Relaxed structures from a DFT study of an In vacancy near the interface of Al2O3 on In-terminated InP(001)

They can include metastable forms and reference structures, such as a clean host or a free molecule. Learned potentials proposed many of the starting structures, and made any amorphous part.

A periodic cell (Al58H2In55O98P48, charge -2, net moment 1 μB), relaxed in r2SCAN:
261
Lattice="11.8136 0 0 0 11.8136 0 0.3338 0.4991 31.6408" pbc="T T T"
In 0.37 0.146 0.037
In 6.426 5.627 0.048
O 7.53 10.637 0.022
In 8.975 3.057 0.233
In 2.694 3.229 0.229
In 11.577 6.207 0.178
In 5.941 0.097 0.355
In 8.807 9.15 0.658
In 2.87 9.147 0.974
P 4.469 4.676 1.537
P 7.368 1.734 1.684
P 10.29 4.634 1.736
P 7.285 7.43 1.737
P 10.504 10.706 1.733
P 1.466 1.661 1.816
P 1.372 7.403 1.823
P 4.499 10.665 2.025
In 5.865 3.226 3.148
In 8.92 0.244 3.166
In 11.791 3.156 3.213
In 3.058 6.054 3.203
In 11.773 9.092 3.226
In 8.819 6.079 3.252
In 5.944 8.975 3.3
In 2.913 0.301 3.397
P 4.508 1.736 4.737
P 10.324 1.71 4.723
P 1.536 4.595 4.664
P 7.359 4.602 4.721
P 4.415 7.563 4.748
P 10.343 7.559 4.69
P 1.479 10.503 4.748
P 7.465 10.529 4.651
In 11.873 6.092 6.147
In 5.979 0.18 6.167
In 11.808 0.203 6.185
In 2.992 3.166 6.212
In 8.862 3.157 6.219
In 5.926 6.097 6.214
In 2.96 9.054 6.238
In 8.9 9.062 6.179
P 1.516 1.66 7.638
P 10.394 4.627 7.642
P 7.418 7.592 7.645
P 7.429 1.646 7.686
P 4.461 4.626 7.688
P 1.5 7.549 7.679
P 4.485 10.529 7.651
P 10.364 10.523 7.664
In 2.993 0.188 9.136
In 11.876 3.142 9.142
In 8.925 6.128 9.116
In 11.826 9.034 9.15
In 8.924 0.187 9.185
In 5.954 3.145 9.158
In 2.987 6.083 9.18
In 5.942 9.043 9.161
P 10.455 1.641 10.625
P 4.462 1.671 10.595
P 1.512 4.615 10.646
P 7.462 4.649 10.571
P 4.492 7.534 10.633
P 10.389 7.55 10.642
P 1.501 10.515 10.579
P 7.435 10.505 10.617
In 9.009 3.22 12.033
In 2.932 8.994 12.049
In 5.976 0.217 12.073
In 3 3.127 12.123
In 6 6.068 12.141
In 8.901 9.027 12.123
In 11.857 6.075 12.179
In 11.907 11.961 12.178
P 7.518 1.75 13.4
P 4.431 10.496 13.404
P 1.567 1.664 13.624
P 4.518 4.57 13.583
P 7.484 7.527 13.636
P 1.516 7.576 13.622
P 10.351 10.495 13.595
P 10.442 4.559 13.654
In 5.934 9.121 14.921
In 8.944 0.341 15
In 6.063 3.085 15.02
In 3.078 11.942 15.021
In 2.958 5.986 15.069
In 11.716 8.941 15.133
In 8.976 6.023 15.167
In 11.888 3.049 15.269
P 5.33 0.855 16.23
P 7.005 11.022 16.234
P 4.544 7.555 16.443
P 1.409 10.607 16.388
P 1.925 4.242 16.544
P 7.445 4.536 16.644
P 10.494 1.431 16.669
P 10.448 7.394 16.767
In 8.722 9.323 17.523
In 2.897 9.01 17.627
In 6.33 6.462 17.92
In 0.638 5.801 17.954
In 9.052 2.954 18.056
O 1.399 7.714 18.41
In 5.736 1.478 18.601
O 7.25 8.174 18.558
In 1.034 11.818 18.632
O 1.453 1.936 18.808
H 9.764 4.117 19.135
O 7.768 1.618 19.164
O 4.66 3.173 19.186
O 2.567 10.33 19.261
O 8.481 10.292 19.451
O 3.463 5.95 19.634
O 0.652 4.683 19.83
O 4.275 0.676 19.913
Al 4.656 4.739 19.912
Al 0.829 8.371 19.895
Al 6.999 9.3 19.928
O 6.113 5.797 19.952
O 11.108 9.237 19.976
O 5.384 9.907 20.025
Al 1.088 2.957 20.116
Al 9.994 10.707 20.347
Al 3.929 10.802 20.332
O 11.574 11.644 20.296
Al 4.225 2.254 20.839
O 11.773 7.127 20.896
Al 7.945 1.462 20.961
O 11.399 2.513 21.002
O 2.259 8.337 21.009
Al 3.132 6.819 21.068
O 6.2 2.155 21.17
O 2.531 3.012 21.21
O 9.504 0.534 21.332
Al 0.443 5.54 21.338
O 7.175 8.215 21.407
Al 6.184 6.719 21.499
O 4.719 4.044 21.585
O 8.488 3.121 21.701
Al 10.793 8.47 21.654
Al 11.352 0.836 21.8
O 9.466 9.752 21.799
O 3.114 10.689 22.01
Al 10.231 3.305 22.095
Al 6.649 3.696 22.114
O 2.111 5.696 22.077
O 4.534 6.973 22.139
O 7.275 11.968 22.148
O 10.885 4.958 22.332
O 4.192 1.244 22.445
Al 2.11 9.288 22.532
O 1.19 0.955 22.592
Al 3.028 4.142 22.57
O 6.895 5.465 22.555
O 9.739 7.473 22.716
O 0.291 9.197 22.671
Al 5.904 1.099 22.781
Al 8.326 8.65 22.768
Al 8.905 11.505 23.006
Al 2.782 12.146 23.059
O 10.78 11.582 23.318
O 10.921 2.4 23.462
O 6.45 2.721 23.577
Al 10.235 6.049 23.609
O 1.563 3.799 23.764
O 4.101 4.837 23.846
O 2.8 8.157 23.755
Al 3.769 6.64 23.909
Al 0.974 2.114 23.962
O 8.416 10.033 23.984
Al 11.758 10.339 24.012
O 7.495 7.738 24.118
O 8.744 1.148 24.155
Al 7.289 6.01 24.215
O 1.762 10.437 24.257
O 8.936 5.21 24.44
O 6.068 0.47 24.564
O 2.697 1.319 24.576
O 11.684 6.413 24.577
Al 7.249 1.773 24.79
Al 1.135 5.146 24.883
O 5.166 6.857 24.971
Al 10.229 1.646 25.054
Al 2.356 9.049 25.221
O 12.004 1.49 25.429
Al 4.976 4.789 25.391
O 6.751 4.846 25.431
O 2.576 5.979 25.414
Al 8.098 8.979 25.389
O 10.96 9.602 25.408
O 6.285 9.615 25.704
O 9.406 7.615 25.806
Al 8.459 4.133 25.898
Al 11.338 7.816 25.873
O 10.129 3.326 25.973
Al 5.96 11.313 26.021
Al 3.604 1.557 26.058
O 4.506 3.149 26.122
Al 5.345 8.193 26.133
O 7.717 2.518 26.274
O 3.683 8.866 26.346
O 1.221 8.366 26.362
O 9.672 0.469 26.485
O 0.977 4.343 26.477
O 4.475 11.949 26.727
Al 10.251 10.538 26.893
Al 0.686 1.041 27.018
O 8.589 9.719 26.99
Al 2.598 5.166 27.136
O 4.49 5.46 27.096
Al 11.339 3.617 27.238
Al 9.367 6.617 27.25
O 11.125 6.552 27.182
O 12.031 11.224 27.234
O 2.313 1.571 27.319
O 6.593 7.547 27.333
O 8.662 5.031 27.448
O 6.829 12.1 27.385
Al 8.354 1.242 27.566
Al 2.589 8.196 27.739
Al 4.779 3.767 27.877
O 11.447 2.031 28.067
O 1.973 6.516 28.121
Al 5.579 6.389 28.321
O 3.034 3.908 28.397
Al 7.82 8.778 28.356
O 10.874 9.386 28.395
Al 5.294 0.527 28.483
Al 0.321 6.15 28.533
O 4.233 7.759 28.495
O 4.817 2.204 28.593
O 6.201 4.655 28.627
O 8.94 7.396 28.724
O 8.698 2.642 28.751
O 11.627 4.471 28.82
O 1.99 9.618 28.835
Al 0.377 10.441 28.78
Al 3.001 2.044 28.938
Al 7.923 4.216 28.912
O 6.434 9.739 29.013
O 9.025 12.04 29.024
O 3.628 12.05 29.307
Al 10.41 1.295 29.382
Al 10.167 8.342 29.711
Al 5.242 8.625 29.664
O 11.607 7.13 29.809
O 8.712 9.485 29.883
Al 3.002 10.595 29.949
Al 7.753 11.024 29.872
O 11.642 11.779 29.864
O 6.33 12.192 29.947
O 6.05 7.072 30.004
O 1.683 2.21 30.147
Al 0.475 3.503 30.171
O 8.109 4.78 30.626
O 10.829 2.499 30.74
O 4.168 9.487 30.702
H 4.236 2.909 30.891
O 1.225 4.733 31.206
O 2.041 10.888 31.383
O 10.453 8.309 31.494

A periodic cell (Al58H2In55O98P48, charge +1), relaxed in HSE06:
261
Lattice="11.8136 0 0 0 11.8136 0 0.3338 0.4991 31.6408" pbc="T T T"
In 6.433 5.699 0.014
In 0.518 0.124 0.071
O 7.879 10.806 0.1
In 8.98 3.045 0.155
In 2.747 3.307 0.235
In 11.482 6.297 0.175
In 6.074 11.814 0.438
In 8.914 9.205 0.911
In 2.931 9.074 0.979
P 4.516 4.727 1.574
P 7.416 1.745 1.713
P 10.284 4.631 1.707
P 1.538 1.697 1.824
P 1.354 7.402 1.849
P 7.312 7.46 1.786
P 10.637 10.749 1.869
P 4.546 10.609 2.05
In 8.96 0.27 3.218
In 5.891 3.237 3.154
In 11.808 3.17 3.194
In 3.047 6.049 3.226
In 8.836 6.061 3.269
In 11.846 9.084 3.329
In 2.962 0.301 3.387
In 5.963 8.956 3.38
P 1.527 4.595 4.701
P 10.347 7.551 4.735
P 7.489 10.532 4.707
P 10.358 1.742 4.763
P 4.518 1.751 4.758
P 7.366 4.608 4.755
P 4.409 7.55 4.8
P 1.536 10.536 4.807
In 5.975 0.188 6.174
In 11.825 0.217 6.212
In 2.978 3.156 6.233
In 8.86 3.161 6.236
In 5.922 6.085 6.245
In 11.862 6.086 6.182
In 8.903 9.04 6.226
In 2.983 9.065 6.278
P 1.501 1.674 7.715
P 7.403 1.66 7.711
P 4.445 4.621 7.733
P 10.369 4.627 7.692
P 1.493 7.567 7.709
P 7.41 7.567 7.717
P 10.364 10.534 7.702
P 4.492 10.55 7.701
In 2.992 0.196 9.169
In 8.88 0.184 9.174
In 5.919 3.129 9.182
In 11.817 3.143 9.182
In 2.967 6.1 9.183
In 8.886 6.069 9.181
In 11.825 9.044 9.167
In 5.934 9.053 9.178
P 1.483 10.544 10.638
P 4.447 1.671 10.688
P 10.333 1.663 10.671
P 1.474 4.643 10.659
P 7.425 4.562 10.688
P 4.465 7.561 10.669
P 10.362 7.55 10.651
P 7.403 10.524 10.67
In 5.979 0.235 12.139
In 2.942 3.167 12.112
In 5.946 6.053 12.119
In 2.921 9.027 12.071
In 8.895 9.034 12.098
In 11.803 11.996 12.133
In 8.853 3.061 12.22
In 11.818 6.092 12.161
P 4.406 10.561 13.52
P 1.391 1.766 13.578
P 4.447 4.606 13.616
P 10.315 4.619 13.643
P 7.51 7.484 13.63
P 1.476 7.601 13.633
P 10.364 10.457 13.585
P 7.444 1.55 13.791
In 5.726 8.828 14.718
In 2.868 0.238 14.92
In 2.905 6.056 15.047
In 5.909 3.146 15.111
In 11.698 3.145 15.176
In 11.719 8.956 15.156
In 8.996 6.057 15.269
In 8.869 11.674 15.253
P 4.337 1.616 16.428
P 1.316 10.731 16.395
P 4.506 7.539 16.48
P 10.255 1.55 16.648
P 1.339 4.78 16.585
P 7.385 4.583 16.708
P 10.318 7.592 16.837
In 8.576 9.553 17.3
In 2.985 9.224 17.47
In 2.865 3.149 17.682
In 8.237 2.484 17.939
In 6.353 6.562 17.966
P 5.296 0.327 18.083
O 6.686 1.01 18.137
In 0.262 0.494 18.175
O 1.512 8.009 18.373
O 7.164 8.388 18.392
In 0.336 6.317 18.475
O 1.454 2.066 18.802
O 4.396 3.387 19.08
O 2.662 10.234 19.318
O 8.576 10.357 19.294
O 4.453 0.675 19.48
H 8.753 2.202 19.595
O 3.398 6.035 19.652
Al 1.321 9.063 19.753
O 0.658 4.638 19.889
O 6.088 5.882 19.925
Al 7.095 9.365 19.908
Al 4.614 4.873 19.965
O 11.425 9.388 19.992
O 11.479 11.835 20.084
O 5.521 10.031 20.174
Al 1.088 2.964 20.266
Al 10.073 10.671 20.279
Al 4.002 10.796 20.36
Al 4.533 2.299 20.608
O 11.678 6.975 20.598
O 6.416 2.322 20.84
O 11.376 2.518 21.04
Al 8.03 1.539 21.139
Al 3.086 6.85 21.123
O 2.254 8.364 21.098
O 2.605 2.948 21.201
O 7.247 8.18 21.295
O 9.505 0.487 21.359
Al 0.429 5.541 21.379
O 4.792 3.993 21.521
Al 6.207 6.744 21.517
Al 10.946 8.383 21.484
O 9.53 9.583 21.565
Al 11.341 0.824 21.789
O 8.56 3.141 21.865
O 3.111 10.692 21.983
O 4.353 1.092 22.076
Al 6.674 3.692 22.087
O 2.102 5.674 22.094
O 4.541 6.916 22.117
O 7.29 12.01 22.138
Al 10.286 3.32 22.221
O 10.939 4.948 22.429
O 1.216 0.954 22.514
O 6.897 5.444 22.52
Al 3.033 4.091 22.557
O 9.866 7.428 22.632
Al 8.454 8.568 22.644
Al 2.127 9.28 22.643
O 0.313 9.076 22.665
Al 2.856 0.421 22.865
Al 5.901 0.937 22.875
Al 8.957 11.506 23.017
O 10.839 11.472 23.202
O 10.969 2.319 23.489
O 6.417 2.582 23.46
O 1.585 3.741 23.738
Al 10.224 6.078 23.676
O 4.133 4.747 23.814
O 2.874 8.102 23.77
O 8.512 9.974 23.832
Al 1.002 2.058 23.945
Al 3.803 6.562 23.937
O 7.575 7.701 23.982
Al 11.749 10.22 23.989
O 8.799 1.109 24.147
Al 7.211 6.004 24.217
O 1.74 10.295 24.262
O 2.866 1.266 24.432
O 8.914 5.203 24.44
O 6.118 0.403 24.594
O 11.705 6.386 24.611
Al 7.286 1.746 24.756
Al 1.155 5.112 24.86
O 5.287 6.807 24.862
Al 10.261 1.637 25.12
Al 2.377 8.946 25.251
Al 8.15 8.946 25.27
O 12.068 1.404 25.4
Al 4.988 4.609 25.37
O 6.744 4.726 25.351
O 2.609 5.934 25.363
O 10.962 9.564 25.417
O 6.336 9.551 25.574
O 9.417 7.578 25.732
Al 8.478 4.13 25.893
Al 11.344 7.774 25.891
Al 3.69 1.41 26.024
O 10.175 3.315 25.988
O 4.582 2.992 26.098
Al 5.387 8.145 26.051
Al 6.063 11.219 26.084
O 7.784 2.493 26.205
O 1.012 4.288 26.434
O 1.224 8.308 26.392
O 3.712 8.726 26.358
O 9.708 0.468 26.489
O 4.553 11.829 26.723
O 8.567 9.72 26.873
Al 10.245 10.519 26.889
Al 0.741 0.967 26.995
O 4.48 5.337 27.009
Al 2.598 5.086 27.134
Al 11.398 3.592 27.242
O 11.066 6.545 27.207
Al 9.302 6.647 27.227
O 6.542 7.447 27.244
O 12.04 11.174 27.247
O 2.384 1.441 27.26
O 8.607 5.057 27.425
O 6.918 12.085 27.412
Al 8.399 1.297 27.583
Al 2.584 8.082 27.753
Al 4.794 3.65 27.868
O 11.532 1.992 28.037
O 1.911 6.42 28.1
Al 7.648 8.863 28.239
O 3.053 3.789 28.341
Al 5.535 6.33 28.276
O 10.8 9.426 28.415
O 4.139 7.545 28.549
Al 5.371 12.182 28.533
O 4.869 2.082 28.601
O 6.134 4.631 28.637
Al 12.072 6.137 28.561
O 8.827 7.478 28.648
O 6.079 9.68 28.609
O 8.528 2.69 28.725
O 11.669 4.431 28.815
Al 0.399 10.362 28.774
Al 3.049 1.929 28.91
Al 7.858 4.262 28.906
O 1.993 9.528 28.85
O 9.202 12.146 29.039
O 3.674 11.953 29.313
Al 10.665 1.22 29.413
Al 5.167 8.558 29.565
Al 9.996 8.401 29.669
O 8.47 9.554 29.733
O 11.475 7.115 29.817
O 6.101 7.09 29.942
O 11.786 11.705 29.904
Al 3.022 10.511 29.958
Al 8.031 11.215 29.981
O 6.431 12.033 30.023
O 1.724 2.145 30.118
Al 0.559 3.488 30.174
O 8.095 4.816 30.626
O 10.89 2.491 30.714
O 4.169 9.383 30.705
H 4.255 3.035 30.847
O 1.269 4.721 31.209
O 10.336 8.421 31.425
O 2.12 10.84 31.422

A periodic cell (Al58H2In55O98P48, charge -1), relaxed in HSE06:
261
Lattice="11.8136 0 0 0 11.8136 0 0.3338 0.4991 31.6408" pbc="T T T"
In 0.36 0.099 0.013
In 6.438 5.549 0.062
In 9.003 3.007 0.237
In 2.684 3.189 0.211
In 11.577 6.171 0.189
In 5.98 0.048 0.319
In 8.82 9.11 0.637
In 2.879 9.136 0.977
P 4.469 4.63 1.559
P 7.376 1.695 1.692
P 7.304 7.393 1.741
P 10.502 10.669 1.746
P 1.459 1.626 1.804
P 10.299 4.602 1.75
P 1.379 7.392 1.835
P 4.524 10.65 2.023
In 8.93 0.218 3.175
In 11.812 3.133 3.214
In 5.875 3.195 3.158
In 3.069 6.04 3.203
In 11.777 9.075 3.241
In 8.834 6.062 3.263
In 5.963 8.956 3.294
In 2.926 0.29 3.381
P 10.329 1.703 4.731
P 1.534 4.598 4.679
P 7.357 4.598 4.737
P 10.339 7.558 4.719
P 7.466 10.519 4.673
P 4.492 1.737 4.758
P 4.421 7.562 4.753
P 1.479 10.511 4.759
In 5.979 0.188 6.162
In 11.811 0.213 6.198
In 2.985 3.181 6.23
In 8.868 3.159 6.215
In 5.928 6.107 6.221
In 11.876 6.1 6.158
In 2.967 9.062 6.229
In 8.903 9.068 6.206
P 1.498 1.687 7.675
P 7.424 1.662 7.693
P 10.384 4.64 7.657
P 4.449 4.66 7.717
P 1.5 7.574 7.693
P 7.402 7.612 7.683
P 4.475 10.555 7.654
P 10.357 10.552 7.703
In 2.999 0.218 9.136
In 5.952 3.167 9.145
In 8.92 6.139 9.123
In 8.9 0.215 9.209
In 11.85 3.172 9.165
In 2.982 6.135 9.206
In 5.929 9.099 9.168
In 11.852 9.079 9.161
P 4.469 1.706 10.611
P 7.442 4.662 10.595
P 10.375 7.602 10.627
P 1.527 10.564 10.617
P 10.416 1.684 10.676
P 1.507 4.644 10.67
P 4.447 7.645 10.674
P 7.375 10.58 10.672
In 2.982 3.124 12.12
In 8.94 3.221 12.085
In 11.849 6.147 12.136
In 5.992 6.169 12.07
In 8.874 9.071 12.09
In 11.939 0.217 12.179
In 5.898 0.27 12.161
In 2.976 9.151 12.171
P 4.481 4.675 13.537
P 10.345 10.555 13.521
P 7.46 1.754 13.582
P 10.384 4.67 13.622
P 7.457 7.576 13.606
P 1.484 7.651 13.62
P 1.654 1.638 13.681
P 4.417 10.648 13.662
In 6.252 3.52 14.896
In 11.914 3.152 15.016
In 3.053 6.193 15.015
In 6.076 9.243 14.994
In 11.642 9.007 15.071
In 8.952 12.046 15.072
In 8.922 6.121 15.164
In 3.042 11.973 15.453
P 1.687 4.601 16.425
P 4.54 7.705 16.433
P 10.469 1.716 16.501
P 1.178 10.622 16.453
P 7.259 10.886 16.457
P 10.37 7.505 16.735
P 7.434 4.686 16.754
In 3.134 2.8 17.523
In 2.753 9.028 17.563
In 8.715 9.254 17.64
P 4.561 0.662 17.845
In 6.204 6.591 17.993
In 0.26 0.527 18.148
In 9.154 3.165 18.133
In 0.347 5.974 18.124
H 10.195 4.577 18.545
O 1.32 7.761 18.453
O 7.176 8.24 18.65
O 1.451 2.172 18.703
O 4.361 3.391 19.129
O 8.496 1.68 19.253
O 3.995 0.602 19.429
O 2.426 10.01 19.368
O 8.532 10.27 19.519
O 3.501 6.136 19.686
O 0.744 4.816 19.869
Al 1.055 8.698 19.919
Al 4.622 4.879 19.983
O 6.123 5.843 19.976
Al 6.971 9.397 20.014
O 11.465 11.911 20.048
Al 1.135 3.108 20.146
O 11.244 9.427 20.104
O 5.351 10.009 20.116
Al 3.777 10.687 20.302
Al 10.025 10.773 20.405
Al 4.404 2.32 20.647
Al 8.087 1.501 20.917
O 11.4 2.68 20.901
O 11.829 7.24 20.865
O 6.296 2.195 20.973
O 2.57 2.989 21.201
Al 3.156 6.893 21.176
O 2.273 8.363 21.221
Al 0.483 5.68 21.38
O 7.18 8.261 21.441
O 9.651 0.506 21.525
O 4.767 4.018 21.546
Al 6.222 6.747 21.552
Al 11.384 1.032 21.651
O 8.541 3.167 21.729
Al 10.869 8.531 21.68
O 9.511 9.801 21.872
O 3.043 10.71 22.009
O 7.362 11.969 22.029
O 4.301 1.124 22.068
Al 10.259 3.391 22.127
Al 6.702 3.677 22.052
O 2.155 5.702 22.116
O 4.581 6.962 22.205
O 10.942 5.02 22.353
O 1.166 0.933 22.494
O 6.939 5.436 22.522
Al 5.977 1.046 22.641
Al 3.046 4.124 22.575
O 9.788 7.497 22.715
Al 2.094 9.326 22.718
Al 2.84 0.458 22.839
Al 8.362 8.642 22.788
O 0.275 9.269 22.769
Al 8.938 11.463 23.069
O 10.977 2.304 23.328
O 6.412 2.65 23.461
Al 10.255 6.09 23.65
O 1.563 3.772 23.733
O 4.126 4.796 23.834
O 10.702 11.597 23.789
Al 0.986 2.084 23.914
O 2.841 8.133 23.851
Al 3.775 6.597 23.961
O 8.373 9.99 24.015
O 8.683 1.154 24.119
O 7.516 7.665 24.093
Al 7.358 5.931 24.191
Al 11.751 10.296 24.192
O 2.8 1.353 24.382
O 8.987 5.136 24.399
O 1.746 10.339 24.401
O 6.05 0.413 24.451
O 11.716 6.391 24.609
Al 7.192 1.758 24.745
Al 10.284 1.34 24.915
Al 1.145 5.099 24.885
O 5.171 6.783 25.018
Al 2.372 8.971 25.338
O 12.067 1.465 25.392
Al 5.007 4.768 25.39
O 6.787 4.763 25.374
O 2.596 5.905 25.42
Al 8.093 8.892 25.401
O 10.947 9.462 25.515
O 6.271 9.538 25.688
O 9.383 7.493 25.802
O 10.147 3.215 25.918
Al 8.515 4.025 25.87
Al 11.357 7.73 25.941
Al 5.957 11.253 25.929
Al 3.621 1.517 25.963
O 4.529 3.102 26.082
Al 5.347 8.125 26.165
O 7.685 2.45 26.25
O 9.67 12.166 26.445
O 0.98 4.28 26.457
O 1.237 8.265 26.454
O 3.698 8.775 26.457
O 4.482 11.912 26.622
Al 10.221 10.442 26.943
Al 0.686 0.967 26.985
O 8.57 9.605 27.01
Al 2.599 5.085 27.136
O 4.5 5.389 27.109
O 2.327 1.497 27.223
Al 11.339 3.516 27.182
O 11.109 6.471 27.212
O 12.029 11.156 27.238
Al 9.352 6.523 27.26
O 6.82 12.016 27.319
O 8.666 4.928 27.434
O 6.56 7.48 27.376
Al 8.358 1.153 27.497
Al 2.585 8.09 27.825
Al 4.789 3.687 27.852
O 11.452 1.944 28.038
O 1.964 6.403 28.156
Al 5.303 0.451 28.425
O 3.039 3.807 28.354
Al 5.564 6.306 28.363
Al 7.797 8.678 28.376
O 10.869 9.325 28.426
O 4.819 2.122 28.561
O 6.205 4.571 28.632
Al 0.308 6.041 28.55
O 4.202 7.634 28.604
O 8.718 2.537 28.724
O 8.931 7.307 28.733
O 11.628 4.361 28.786
Al 0.37 10.386 28.793
Al 2.999 1.956 28.863
Al 7.928 4.113 28.898
O 1.97 9.539 28.887
O 6.423 9.657 29.03
O 9.025 11.939 28.96
O 3.632 11.955 29.218
Al 10.375 1.245 29.342
Al 10.16 8.262 29.713
Al 5.242 8.545 29.701
O 11.571 7.012 29.826
Al 7.752 10.948 29.837
O 8.696 9.395 29.89
Al 3.013 10.539 29.944
O 11.617 11.724 29.868
O 6.332 12.123 29.912
O 6.076 7.002 30.036
O 1.698 2.123 30.1
Al 0.484 3.412 30.137
O 8.105 4.677 30.628
O 10.822 2.435 30.723
O 4.175 9.44 30.722
H 4.248 2.933 30.871
O 1.215 4.646 31.186
O 2.082 10.888 31.385
O 10.484 8.285 31.489
O 7.898 11.102 31.625
